compound, symmetry, theory, complexity factor of the holes in HSE06, "hole mass in HSE06, in the lightest direction [mₑ]", "hole mass in HSE06, in the heaviest direction [mₑ]", "least vertical distance from the holes' band to the next, near its edge, in HSE06 [eV]", assured complexity factor of the holes in HSE06, assured density-of-states mass of the holes in HSE06 [mₑ]
Ga2CaN2, "P-6m2, hexagonal", HSE06, 4.4, 0.15, 3.43, 1.34, 4.4, 1.12